First-principles data

At the GFN1-xTB (tight binding) level, NbW3Se7Te (P3m1, trigonal) (-1.5% [1-100] uniaxial strain) shows a DOS near E_F (about ±0.4 eV) of 0.374 states/eV per atom.